First-principles data

At the HSE06 level, Ge<sub>17</sub>Mg<sub>14</sub>N<sub>32</sub> (P1) shows a computed bandgap of 3.17 eV. According to r2SCANh, Ag<sub>7</sub>Ga<sub>8</sub>MoS<sub>12</sub>Te<sub>4</sub> (P1) has a volume per atom of 23.5 Å^3/atom. According to r²SCAN, ZrTiSi (I4/mmm) has a G of 78.6 GPa and an E of 197 GPa. According to r²SCAN, the (110) surface of V4Mn3Fe (Im-3m) has a surface energy γ of 2.28 J/m^2. According to the study of a defect (r2SCAN, against HSE06's band edges), hydrogen in an interstitial position in GdFeO3-type AlErO<sub>3</sub> has a defect formation enthalpy at mid-gap E<sub>F</sub> under the growth conditions most favourable to the defect of 2.69 eV. At the r2SCAN+rVV10 level, α-N<sub>4</sub>Se<sub>4</sub> shows a G of 8 GPa and an E of 20 GPa. According to HSE06, CaH<sub>6</sub>N<sub>2</sub>O<sub>6</sub>P<sub>2</sub> (P2<sub>1</sub>/c) has a computed E<sub>g</sub> (direct) of 7.45 eV. According to r2SCAN0, Br<sub>2</sub>CaCsI (I4/mcm) has a computed bandgap of 6.56 eV. According to r2SCAN+rVV10, Th13O14Te12 (P4/nmm) has an E<sub>form</sub> of -3.03 eV/atom. According to r²SCAN, Ge<sub>12</sub>Pd<sub>3</sub>Zr<sub>25</sub> (Ama2) has a volume per atom of 19.9 Å^3/atom. At the the study of doping limits (r2SCAN, against HSE06's band edges) level, As<sub>4</sub>Ca<sub>3</sub>Cu<sub>2</sub>Mg<sub>2</sub> (P-3m1) shows an n-type doping limit below the conduction band minimum of 0.62 eV and a p-type pinning level E<sub>pin</sub> − E<sub>VBM</sub> of -1.44 eV. According to r²SCAN, AlBa<sub>2</sub>Rh<sub>2</sub> (Immm) has an E<sub>form</sub> of -0.44 eV/atom. According to r²SCAN, ZnAl (R-3m) has a G of 29 GPa and an E of 78 GPa. At the r²SCAN level, Rb2La4O4Te3 (I4/mmm) shows a volume per atom of 25.9 Å^3/atom. At the r²SCAN level, CsI<sub>3</sub>Li<sub>2</sub> (Cmcm) shows a G of 7 GPa and an E of 18 GPa. According to r2SCAN+rVV10, Cl<sub>5</sub>Pu (C2/c) has a D<sub>calc</sub> of 4.11 g/cm³, a ΔE vs. competing phases of 104 meV per atom and an E<sub>coh</sub> of 3.43 eV/atom. According to r²SCAN, the (1 3 2) surface of CaCu<sub>2</sub>LaSi<sub>3</sub>SrZn (C2/m) has a surface energy γ of 0.99 J/m^2. At the r²SCAN level, BSi<sub>3</sub>Ti<sub>5</sub> (P6<sub>3</sub>/mcm) shows a magnetic moment of 0.00 μ_B/atom. According to r²SCAN, the (20-21) surface of LaNi<sub>2</sub>Rh<sub>3</sub> (P6/mmm) (NSP calculation) has a work function φ of 3.92 eV. According to the study of adsorption in HSE06 (starting from r2SCAN+rVV10's structures), the (0 1 0) surface of PdPt<sub>3</sub>S<sub>4</sub>Sn<sub>4</sub> (Pca2<sub>1</sub>) (slab: large) has an energy of adsorption of CO from the Heyd–Scuseria–Ernzerhof (HSE06) functional of -0.63 eV. According to HSE06, MgNb2O4 (Pnnm) has a computed bandgap of 2.17 eV. According to r2SCAN+rVV10, with faces that a learned potential relaxed and DFT didn't, CsGaTe<sub>2</sub> (I4/mcm) has an E<sub>form</sub> of a 5 nm particle from MLFF-relaxed slabs not re-relaxed in DFT of -0.785 eV/atom. According to r2SCAN+rVV10, Be2ReO(OH)N2 (Pmn21) has a magnetic moment of 0.00 μ_B/atom. At the r²SCAN level, the (0001) surface of ErGaPt<sub>2</sub> (P6<sub>3</sub>/mmc) shows a surface energy γ of 1.56 J/m^2. At the r²SCAN level, H<sub>2</sub>MgO<sub>4</sub>Sn (C2/m) shows a volume per atom of 10.0 Å^3/atom. At the HSE06 level, Ca<sub>9</sub>O<sub>18</sub>Si<sub>4</sub> (P2<sub>1</sub>) shows a volume per atom of 14.4 Å^3/atom. At the r2SCAN+U level, MnO<sub>5</sub>Te (P2<sub>1</sub>/c) shows a D<sub>calc</sub> of 6.00 g/cm³ and a ΔE vs. competing phases of 87 meV per atom. According to r²SCAN, O<sub>20</sub>PdTi<sub>9</sub> (I-4) has a volume per atom of 11.5 Å^3/atom. According to r2SCAN+rVV10, Ba2Sr2ZrW3O6N6 (Amm2) has a B<sub>0</sub> of 149 GPa. At the r²SCAN level, the (10-14) surface of BaS<sub>2</sub>Th (R-3m) shows a work function φ of 1.83 eV. At the r²SCAN level, HfO<sub>4</sub>Th (P-4m2) shows a magnetic moment of 0.00 μ_B/atom. At the r²SCAN level, the (310) surface of Y3Pd2 (P4/mbm) shows a surface energy γ of 1.10 J/m^2.